Calculated properties

Calculations on a (100)-oriented surface of RuO$_{2}$ in P4$_{2}$/mnm (t$_{film}$ = 11.2 Å) with PBE yield an E$_{vac}$ − E$_{F}$ of 5.75 eV. In the lab, RuO2 (tetragonal, P42/mnm) shows a work function of 5.2 eV.
Calculations on LaYO$_{3}$ in P2$_{1}$/m with MACE-MPA-0 (machine-learned potential) yield a V/N of 15.2 A^3/atom.
With AM05, we obtain for RuPdSi$_{4}$ in R-3m a mean density of states in a window of roughly ±0.2 eV centred on E$_{F}$ of 0.357 states/eV per atom.
Calculations on ordered Sn$_{0.25}$Ge$_{0.75}$O$_{2}$ in C2/m with TASK yield a hole effective mass (harmonic mean over directions) of 1.247 m0.
Calculations on a (010)-oriented surface of Nb$_{2}$S$_{5}$ in Pmmn (t$_{film}$ = 7.5 Å) with HSE06 (remark: doubtful: the step to a band edge, which was taken from another method's bands, may not hold here) yield a calculated minimum direct energy gap of 1.320 eV.
Calculations on double perovskite Sr$_{2}$LiReO$_{6}$ in Fm-3m with PBE yield a V/N of 12.5 A^3/atom.
With MS2, we obtain for a neutral native Li interstitial in LiPF$_{6}$ in R-3 (biaxially strained by +3% in the (0001) plane (ordered-cell indices), supercell of 32 atoms, chemical potentials of the pure elements) (remark: doubtful: it includes the strain energy of another functional's geometry) a defect formation energy of 0.33 eV.
With PBE, we obtain for a Ga substitutional on Sn in ordered Sn$_{0.1}$Ge$_{0.9}$ in R3m (1/4 substitution) a mean density of states in a window of roughly ±0.4 eV centred on E$_{F}$ of 0.084 states/eV per atom.